FePt4Pd4 (space group I4/mmm)
functional: PET-OMat-S (machine-learned potential)
lowest optical phonon frequency at Γ (imaginary shown as negative): 90.51 cm-1

(11-20) InSc2Se surface (space group #166), 7.3 Å film
functional: DFT (r2SCAN)
E_surf: 1.04 J/m2